First-principles data

Compound	Case	Method	Remark	Result
hydroxylated monoclinic HfO2(-111) surface (2.3 terminal OH/nm², 2.3 bridging OH/nm²)	O atom (in C9H17HfN2O3; bonded to O and C) of the adsorbed product of the step O-Hf(C5H5)(NMe2)2* + O3 → O-Hf(C5H5)(NMe2)(NMeCH2-OOOH)* (earlier: HfCp(NMe2)3 binds at O-H and loses NMe2 as HNMe2), coverage 0.76 per nm²	HSE06 ΔSCF on r²SCAN+rVV10 geometries	its lab check passed, but had no case like this; the product may have lower forms; less sure, as electrons probably drifted into a level that the hole pulls down	core-level O 1s binding energy (from the vacuum level of the adsorbate-free surface, calibrated to one measured line) 538.84 eV; core-level O 1s binding-energy shift (relative to the substrate's own line) 3.64 eV
a-SiO2 (4.1 Si-CH3/nm²)	O atom (in CO2; bonded to C) of reacted CO2 (turned into C2H3O2 (with CH3 from the slab, on Si)), coverage 0.69 per nm²	PBEsol ΔSCF on r²SCAN+rVV10 geometries	its lab check passed, but had no case like this; one small patch, and a learned potential made the glass; other products may be lower	core-level O 1s binding energy (from the vacuum level of the adsorbate-free surface, calibrated to one measured line) 536.94 eV; core-level O 1s binding-energy shift (relative to the substrate's own line) -0.36 eV
amorphous Al2O3 surface at a coverage of 7.2 OH per nm²	surface O atom (bonded to H and Al; level with the surface's top heavy atom; one of 2 alike)	r²SCAN ΔSCF on r²SCAN+rVV10 geometries	one small patch, and a learned potential made the glass; the surface is metastable, as it has a lower form	core-level O 1s binding energy (from the vacuum level, calibrated to one measured line) 536.31 eV; core-level O 1s binding-energy shift (relative to the substrate's own line) 0.28 eV; initial-state part of the O 1s shift (relative to the substrate's own line) -0.87 eV; final-state (screening) part of the O 1s shift (relative to the substrate's own line) 1.15 eV